crystal & space group & functional & volume [Å³/atom] \\
\hline
In$_3$Nd$_2$Rh$_4$ & C2/m & DFT-r2SCAN & 20 \\
NRh$_2$Zr$_4$ & Fd$\bar{3}$m & DFT-r2SCAN & 17 \\